Simulation summary

r2SCAN run on actinium nitride in No. 186, biaxial ε_∥ = +0.75%, (0001) plane finished: strain-induced change in total energy = 0.582 meV/atom, direction-averaged in-plane stress σ_ip (positive for tension) = 0.510 GPa
PBE run on Nb2Se2STe, two-dimensional (2D) nanosheet, in the Mo2Se2STe lattice (remark: doubtful) finished: work function φ = 4.8 eV